compound	space group	case	functional	remark	highest zone-center phonon [cm⁻¹]
δ′-NbN	P63/mmc	-2% biaxial strain in the (0001) plane	PBEsol	without LO-TO splitting	683
MoRu2Al	Fm-3m	-	MACE-MPA-0 (machine-learned potential)	without LO-TO splitting	295